Simulation summary

* LiAgSc₂Se₄ (P2/m, no. 10): r2SCAN meta-GGA electron density-of-states effective mass 1.1 m_0, effective conduction band density of states (300 K) 2.8e+19 cm⁻³, energy of the next conduction band above the lowest one 0.07 eV, hole effective mass mp* 0.42 m_0, mh* (DOS) 0.61 m_0, NV (300 K) 1.2e+19 cm⁻³